Calculated properties

orthorhombic Rb₄AgPbBi₂ in Pma2
functional: DFT-PBEsol
net magnetization: 0.00 μB per atom

tetragonal Li₂Cd₂In in P4/mbm
functional: DFT-r2SCAN
net magnetization: 0.00 μB per atom